## dissociation of adsorbed CF₂O into adsorbed CF₂ and O on Ru(0001)
rev-vdW-DF2 results
d_TS(O-C), breaking bond: 2.00 Å
absolute value of the transition-state imaginary frequency, frozen slab: 419 cm^-1
net Bader charge of the adsorbate at the transition state: -0.89 e
zero-point energy correction to the forward activation energy: -0.05 eV